First-principles data

w-AlN, Va_N-Ca_Al complex, charge +1, spin 1/2, about Cs symmetry, nucleus: N with 4 Al at 1.82 to 1.90 Å, 1.82 Å from the atom with the most spin, mean of 2 alike by PBEsol on HSE06 geometries => isotropic hyperfine parameter A_iso of ¹⁴N 5.78 MHz, dipolar hyperfine coupling T of ¹⁴N (A∥ = A_iso + 2T) 1.61 MHz, CQ(¹⁴N) 0.17 MHz, site spin magnetisation (Voronoi-cell integration) 0.033 electrons
wurtzite GaN (P6₃mc, no. 186), O_N-Fe_Ga complex, charge +1, spin 5/2, about Cs symmetry, nucleus: N with 1 Fe at 1.94 Å and 3 Ga at 1.95 to 1.96 Å, 1.94 Å from the atom with the most spin by r2SCAN on HSE06 geometries (remark: in a test radical the isotropic part was over 25% off the all-electron value) => isotropic hyperfine parameter A_iso of ¹⁴N 6.30 MHz, dipolar hyperfine coupling T of ¹⁴N (A∥ = A_iso + 2T) 0.99 MHz